Computed values

ilmenite NbLiO3, Te_Nb, 1 in every 8 substituted by r2SCAN+D3(BJ) => net spin moment of the cell 1 μB, largest spin moment on one atom 0.141 μB